Calculated properties

Li2Nb2Se3S (space group P3m1, trigonal)
functional: GGA-PBEsol
elastic stiffness constant C13: 39.86 GPa
elastic stiffness constant C33: 116.5 GPa
elastic stiffness constant C44: 48.50 GPa
Poisson's ratio (Hill): 0.218
polycrystalline longitudinal elastic wave velocity v_l: 5.126 km s⁻¹
polycrystalline transverse sound velocity: 3.078 km s⁻¹

Hf2MoMn3 (space group R-3m, rhombohedral)
functional: r²SCAN
remark: doubtful
elastic stiffness constant C13: 92.70 GPa
elastic stiffness constant C33: 302.6 GPa
elastic stiffness constant C44: 64.19 GPa
max. atomic spin moment m_s: 2.208 μ_B
Poisson's ratio (Hill): 0.270
polycrystalline longitudinal elastic wave velocity v_l: 4.843 km s⁻¹